{"formula": "adsorbate-free Ag(111) surface", "case": "ordered monolayer of the phosphonic acid C7H9O3P (R-PO(OH)2 → RPO3H* + ½ H2, R = benzyl), 3.47 molecules per nm², 1 per cell", "xc": "r2SCAN+rVV10 on rev-vdW-DF2 geometries", "remark": "this kind of calculation missed its lab check; such changes were mostly too negative", "work function change upon coating [eV]": -0.50}